Computed values

[PBEsol] TiTa [No. 65], uniaxial [100] strain of -1.6%: longest Ti–X distance (X = first-shell neighbor) = 2.806 Å, mean transverse strain ε_trans = 0.676 %
[r²SCAN] Mn₃Co₄CdO₁₂ [No. 204]: maximum atom-resolved spin moment = 3.800 μB